{"formula": "the reaction cyclo[CH(SiH2)CHCHCHCH]* → (Cp)* + SiH2* on Si/Ti-terminated Ti5Si3(0001)", "xc": "harmonic transition-state theory on RPBE//rev-vdW-DF2", "remark": "the program warned about an electronic state", "log10 of the forward rate constant in s⁻¹ (200 °C)": 5.5, "log10 of the forward rate constant in s⁻¹ (300 °C)": 6.7, "log10 of the forward rate constant in s⁻¹ (400 °C)": 7.6, "log10 of the backward rate constant in s⁻¹ (300 °C, per site at unit coverages)": 1.8}
{"formula": "reaction SiH2I2* → SiHI2* + H* on Si-terminated NiSi2(111) precovered with 7.8 CO per nm²", "case": "lateral cell area: 1.15 nm²", "xc": "harmonic transition-state theory on rev-vdW-DF2", "remark": "this method missed its lab check on clean surfaces' barriers; the surface itself rearranges; the layer rearranges into a lower form than its reference; the layer has a lower arrangement that the search missed; counts from the reactant's rearranged layer; the top may be too high, as its layer is in a higher form than the reactant's; the layer is metastable", "log10 of the forward rate constant in s⁻¹ (200 °C)": 2.4, "log10 of the forward rate constant in s⁻¹ (300 °C)": 4.1, "log10 of the forward rate constant in s⁻¹ (400 °C)": 5.3}
{"formula": "reaction Hf(CH3O)(MeCp)2(NH3)* → Hf(CH3O)(MeCp)2(NH2)* + H* on Hf/N-terminated HfN(100)", "xc": "harmonic transition-state theory on r2SCAN+rVV10//rev-vdW-DF2", "remark": "the same calculation in rev-vdW-DF2 missed its lab check on barriers", "log10 of the forward rate constant in s⁻¹ (200 °C)": 8.6, "log10 of the forward rate constant in s⁻¹ (300 °C)": 9.3, "log10 of the forward rate constant in s⁻¹ (400 °C)": 9.8, "log10 of the backward rate constant in s⁻¹ (300 °C, per site at unit coverages)": -8.5}
{"formula": "the reaction CHCHCHCHCH* → CHCHCHCHC* + H* on Si-terminated Mo5Si3(110)", "xc": "harmonic transition-state theory on rev-vdW-DF2", "remark": "this method missed its lab check on barriers", "log10 of the forward rate constant in s⁻¹ (200 °C)": 4.0, "log10 of the forward rate constant in s⁻¹ (300 °C)": 5.7, "log10 of the forward rate constant in s⁻¹ (400 °C)": 6.8, "log10 of the backward rate constant in s⁻¹ (300 °C, per site at unit coverages)": 5.3}
{"formula": "the reaction Ru(CH2CHCH2)2* → Ru(CH2CHCH2)* + CH2CHCH2* on Ru(0001)", "xc": "harmonic transition-state theory on rev-vdW-DF2", "remark": "this method missed its lab check on barriers; close to its periodic image, so may depend on the cell's size", "log10 of the forward rate constant in s⁻¹ (200 °C)": 8.1, "log10 of the forward rate constant in s⁻¹ (300 °C)": 9.0, "log10 of the forward rate constant in s⁻¹ (400 °C)": 9.6, "log10 of the backward rate constant in s⁻¹ (300 °C, per site at unit coverages)": 7.0}
{"formula": "the reaction CH3CH2CH3* → CH3CH2CH2* + H* on Al-terminated D023-ZrAl3(110)", "xc": "harmonic transition-state theory on r2SCAN+rVV10//rev-vdW-DF2", "remark": "the same calculation in rev-vdW-DF2 missed its lab check on barriers", "log10 of the forward rate constant in s⁻¹ (200 °C)": -1.4, "log10 of the forward rate constant in s⁻¹ (300 °C)": 0.9, "log10 of the forward rate constant in s⁻¹ (400 °C)": 2.5, "log10 of the backward rate constant in s⁻¹ (300 °C, per site at unit coverages)": 2.5, "log10 of the reaction probability per collision from the gas (300 °C)": -11.9}
{"formula": "reaction Mo(CH2CHCH2)Cp(CO)2* → Mo(CH2CCH2)Cp(CO)2* + H* on Mo(111)", "xc": "harmonic transition-state theory on RPBE//rev-vdW-DF2", "remark": "the barrier may be far too high, as the path may not begin at the reactant's lowest pose", "log10 of the forward rate constant in s⁻¹ (200 °C)": 5.0, "log10 of the forward rate constant in s⁻¹ (300 °C)": 6.5, "log10 of the forward rate constant in s⁻¹ (400 °C)": 7.6, "log10 of the backward rate constant in s⁻¹ (300 °C, per site at unit coverages)": 0.4, "log10 of the reaction probability per collision from the gas (300 °C)": 0.0}
{"formula": "decomposition CHCHCH* → C2H2* + CH* on Si/Ti-terminated C54-structured TiSi2(131) (axes a < b < c)", "xc": "harmonic transition-state theory on RPBE//rev-vdW-DF2", "remark": "a much lower path may exist", "log10 of the forward rate constant in s⁻¹ (200 °C)": 0.8, "log10 of the forward rate constant in s⁻¹ (300 °C)": 3.0, "log10 of the forward rate constant in s⁻¹ (400 °C)": 4.5, "log10 of the backward rate constant in s⁻¹ (300 °C, per site at unit coverages)": 2.2}
{"formula": "Ta(CH3O)(NH2)* → Ta(CH3O)* + NH2* on the N-terminated ε-TaN(10-11) surface", "xc": "harmonic transition-state theory on r2SCAN+rVV10//rev-vdW-DF2", "remark": "the same calculation in rev-vdW-DF2 missed its lab check on barriers", "log10 of the forward rate constant in s⁻¹ (200 °C)": 5.8, "log10 of the forward rate constant in s⁻¹ (300 °C)": 7.1, "log10 of the forward rate constant in s⁻¹ (400 °C)": 8.0, "log10 of the backward rate constant in s⁻¹ (300 °C, per site at unit coverages)": 6.1}
{"formula": "the reaction AlI3* → AlI2* + I* on Al-terminated Al3Ti(110) precovered with 6.4 I per nm²", "case": "1.4 nm² cell", "xc": "harmonic transition-state theory on optB88-vdW//rev-vdW-DF2", "remark": "the same calculation in rev-vdW-DF2 missed its lab check on clean surfaces' barriers; the layer rearranges into a higher form than its reference, and a lower one may exist; an adsorbed state may be short-lived; it may split as it lands; the layer has a lower arrangement that the search missed; the surface itself rearranges; only an estimate, as no saddle converged; may be too fast, as any rise to the separated fragments isn't counted; the reactant is unbound in this method, so this means little", "log10 of the forward rate constant in s⁻¹ (200 °C)": 6.8, "log10 of the forward rate constant in s⁻¹ (300 °C)": 7.7, "log10 of the forward rate constant in s⁻¹ (400 °C)": 8.4}
{"formula": "the reaction Ni(acac)2* + H* → Ni(acac)* + Hacac* on Al-terminated Ni2Al3(10-11)", "case": "Hacac: acetylacetone (enol), acac: acetylacetonate", "xc": "harmonic transition-state theory on rev-vdW-DF2", "remark": "this method missed its lab check on barriers; a much lower path may exist; only an estimate, as no saddle converged", "log10 of the forward rate constant in s⁻¹ (200 °C, per site at unit coverages)": -19.8, "log10 of the forward rate constant in s⁻¹ (300 °C, per site at unit coverages)": -14.0, "log10 of the forward rate constant in s⁻¹ (400 °C, per site at unit coverages)": -9.9, "log10 of the backward rate constant in s⁻¹ (300 °C, per site at unit coverages)": -17.0}
{"formula": "reaction Cu(Cp)* → Cu(cyclo[CCHCHCHCH])* + H* on Al/Cu-terminated θ-CuAl2(101)", "xc": "harmonic transition-state theory on rev-vdW-DF2", "remark": "this method missed its lab check on barriers", "log10 of the forward rate constant in s⁻¹ (200 °C)": -0.8, "log10 of the forward rate constant in s⁻¹ (300 °C)": 1.7, "log10 of the forward rate constant in s⁻¹ (400 °C)": 3.4, "log10 of the backward rate constant in s⁻¹ (300 °C, per site at unit coverages)": 5.4}
{"formula": "reaction Rh(Me-amd)(CO)2* + O* → Rh(CO)2* + CH3NC(CH3)(O)NCH3* on Rh(111) precovered with 10.2 O per nm²", "case": "1.57 nm² cell, Me-amd: N,N'-dimethylacetamidinate", "xc": "harmonic transition-state theory on RPBE//rev-vdW-DF2", "remark": "the barrier may be too high, as the path starts above the reactants' lowest state; DFT didn't follow the whole path; may be too fast, as any rise to the separated fragments isn't counted", "log10 of the forward rate constant in s⁻¹ (200 °C, per site at unit coverages)": -34.3, "log10 of the forward rate constant in s⁻¹ (300 °C, per site at unit coverages)": -26.0, "log10 of the forward rate constant in s⁻¹ (400 °C, per site at unit coverages)": -20.2}
{"formula": "H2O* → OH* + H* on O-precovered, Si-terminated Mo3Si(110) (17.7 O/nm²)", "case": "lateral cell area: 1.35 nm²", "xc": "harmonic transition-state theory on rev-vdW-DF2", "remark": "this method missed its lab check on clean surfaces' barriers; the surface itself rearranges; the layer rearranges into a lower form than its reference; the layer has a lower arrangement that the search missed; the barrier may be far too high, as the path may not begin at the reactant's lowest pose; counts from the reactant's rearranged layer; the top may be too high, as its layer is in a higher form than the reactant's; may include a further rebuilding of the surface; only an estimate, as no saddle converged; may be too fast, as any rise to the separated fragments isn't counted", "log10 of the forward rate constant in s⁻¹ (200 °C)": -13.9, "log10 of the forward rate constant in s⁻¹ (300 °C)": -9.2, "log10 of the forward rate constant in s⁻¹ (400 °C)": -5.9}
{"formula": "reaction MoH2Cp2* → MoH2(Cp)* + (Cp)* on Si-terminated tetragonal MoSi2(112) precovered with 7.3 H per nm²", "case": "lateral cell area: 1.65 nm²", "xc": "harmonic transition-state theory on rev-vdW-DF2", "remark": "this method missed its lab check on clean surfaces' barriers; the surface itself rearranges; the layer rearranges into a higher form than its reference, and a lower one may exist; DFT didn't follow the whole path; may be too fast, as any rise to the separated fragments isn't counted", "log10 of the forward rate constant in s⁻¹ (200 °C)": -11.1, "log10 of the forward rate constant in s⁻¹ (300 °C)": -7.0, "log10 of the forward rate constant in s⁻¹ (400 °C)": -4.1, "log10 of the reaction probability per collision from the gas (300 °C, if the layer doesn't block it)": -12.5}
{"formula": "WOCl4(ads) → WOCl3(ads) + Cl(ads) on Si-terminated tetragonal WSi2(112), N(CH3)2-precovered at 3.2 nm⁻²", "case": "lateral cell area: 1.24 nm²", "xc": "harmonic transition-state theory on r2SCAN+rVV10//rev-vdW-DF2", "remark": "the same calculation in rev-vdW-DF2 missed its lab check on clean surfaces' barriers; the layer rearranges into a higher form than its reference, and a lower one may exist; may be too fast, as any rise to the separated fragments isn't counted", "log10 of the forward rate constant in s⁻¹ (200 °C)": 1.9, "log10 of the forward rate constant in s⁻¹ (300 °C)": 3.8, "log10 of the forward rate constant in s⁻¹ (400 °C)": 5.1}
{"formula": "reaction HfCpCl3* + H* → HfCl3* + CpH* on Si-terminated HfSi(210) (axes b < c < a)", "xc": "harmonic transition-state theory on RPBE//rev-vdW-DF2", "remark": "only an estimate, as no saddle converged", "log10 of the forward rate constant in s⁻¹ (200 °C, per site at unit coverages)": -13.2, "log10 of the forward rate constant in s⁻¹ (300 °C, per site at unit coverages)": -8.7, "log10 of the forward rate constant in s⁻¹ (400 °C, per site at unit coverages)": -5.5, "log10 of the backward rate constant in s⁻¹ (300 °C, per site at unit coverages)": -4.6}
{"formula": "dissociation of adsorbed IrF6 into adsorbed IrF5 and F on Al-precovered Ir(211) (3.7 Al atoms per nm²)", "case": "lateral cell area: 1.09 nm²", "xc": "harmonic transition-state theory on optB88-vdW//rev-vdW-DF2", "remark": "the same calculation in rev-vdW-DF2 missed its lab check on clean surfaces' barriers; the surface itself rearranges; it may split as it lands; may be too fast, as any rise to the separated fragments isn't counted", "log10 of the forward rate constant in s⁻¹ (200 °C)": 12.4, "log10 of the forward rate constant in s⁻¹ (300 °C)": 12.4, "log10 of the forward rate constant in s⁻¹ (400 °C)": 12.5}
{"formula": "SiH2I2* → SiHI2* + H* on the Ni-terminated δ-Ni2Si(100) surface (b < a < c setting) with 5.7 I/nm² preadsorbed", "case": "lateral cell area: 1.05 nm²", "xc": "harmonic transition-state theory on RPBE//rev-vdW-DF2", "remark": "an adsorbed state may be short-lived; the reactant is unbound in this method, so this means little", "log10 of the forward rate constant in s⁻¹ (200 °C)": 10.7, "log10 of the forward rate constant in s⁻¹ (300 °C)": 11.1, "log10 of the forward rate constant in s⁻¹ (400 °C)": 11.4}
{"formula": "the reaction Co(CO)3(NO)* → Co(CO)3* + NO* on Si-terminated CoSi2(111) precovered with 5.4 CH3 per nm²", "case": "1.12 nm² cell", "xc": "harmonic transition-state theory on optB88-vdW//rev-vdW-DF2", "remark": "the same calculation in rev-vdW-DF2 missed its lab check on clean surfaces' barriers; the surface itself rearranges; may be too fast, as any rise to the separated fragments isn't counted", "log10 of the forward rate constant in s⁻¹ (200 °C)": 8.5, "log10 of the forward rate constant in s⁻¹ (300 °C)": 9.3, "log10 of the forward rate constant in s⁻¹ (400 °C)": 9.8}
{"formula": "reaction Al(N(CH3)2)(Me-amd)* → Al(Me-amd)* + N(CH3)2* on Al-terminated NiAl(100)", "case": "Me-amd: N,N'-dimethylacetamidinate", "xc": "harmonic transition-state theory on r2SCAN+rVV10//rev-vdW-DF2", "remark": "the same calculation in rev-vdW-DF2 missed its lab check on barriers", "log10 of the forward rate constant in s⁻¹ (200 °C)": 1.9, "log10 of the forward rate constant in s⁻¹ (300 °C)": 3.9, "log10 of the forward rate constant in s⁻¹ (400 °C)": 5.4, "log10 of the backward rate constant in s⁻¹ (300 °C, per site at unit coverages)": 2.0}
{"formula": "the reaction Ru(C2H4)Cl(CO)3* → RuCl(CO)3* + C2H4* on Al/Ru-terminated RuAl(110)", "xc": "harmonic transition-state theory on optB88-vdW//rev-vdW-DF2", "remark": "the same calculation in rev-vdW-DF2 missed its lab check on barriers; a ligand is bound by another atom than usual; no saddle was found on the path", "log10 of the forward rate constant in s⁻¹ (200 °C)": 5.6, "log10 of the forward rate constant in s⁻¹ (300 °C)": 7.7, "log10 of the forward rate constant in s⁻¹ (400 °C)": 9.1}
{"formula": "reaction SiH3N(CH3)2* → N(CH3)2* + SiH3* on the Co/Si termination of CoSi(100) precovered by PF3 at 4.3 per nm²", "case": "lateral cell area: 1.17 nm²", "xc": "harmonic transition-state theory on RPBE//rev-vdW-DF2", "remark": "an adsorbed state may be short-lived; only an estimate, as no saddle converged; may be too fast, as any rise to the separated fragments isn't counted", "log10 of the forward rate constant in s⁻¹ (200 °C)": -22.7, "log10 of the forward rate constant in s⁻¹ (300 °C)": -16.8, "log10 of the forward rate constant in s⁻¹ (400 °C)": -12.7}
{"formula": "CH3CH(ads) → CH2CH(ads) + H(ads) on Al/Cu-terminated η2-CuAl(001) in the b < c < a axis setting", "xc": "harmonic transition-state theory on rev-vdW-DF2", "remark": "this method missed its lab check on barriers", "log10 of the forward rate constant in s⁻¹ (200 °C)": 1.9, "log10 of the forward rate constant in s⁻¹ (300 °C)": 3.9, "log10 of the forward rate constant in s⁻¹ (400 °C)": 5.2, "log10 of the backward rate constant in s⁻¹ (300 °C, per site at unit coverages)": 6.9}
{"formula": "bond scission of adsorbed CH3CH2I that gives CH3CHI* and H* on platinum (111)", "xc": "harmonic transition-state theory on optB88-vdW//rev-vdW-DF2", "remark": "the same calculation in rev-vdW-DF2 missed its lab check on barriers", "log10 of the forward rate constant in s⁻¹ (200 °C)": 2.4, "log10 of the forward rate constant in s⁻¹ (300 °C)": 4.2, "log10 of the forward rate constant in s⁻¹ (400 °C)": 5.5, "log10 of the backward rate constant in s⁻¹ (300 °C, per site at unit coverages)": 2.3, "log10 of the reaction probability per collision from the gas (300 °C)": -2.0}